Calculated properties

* MgAgZn2 (I-4m2), (100)-oriented surface, 4.1 Å thin film: DFT (LDA) (remark: doubtful) DOS near E_F (about ±0.2 eV) 0.303 states/eV per atom